Formula & Case & Theory & Remark & Energy of the transition state relative to the neutral site alone and H2O in the gas [eV] \\
\hline
V_O near the orthorhombic HfO$_{2}$(100)/amorphous SiO$_{2}$ interface & 5.0 Å into the amorphous SiO2 from interface 1, total charge 0, reaction: Si-Si + H2O → Si-OH + H-Si & HSE06 & one path at one site in one model; may include a change elsewhere in the stack; not checked against measurements & 1.20 \\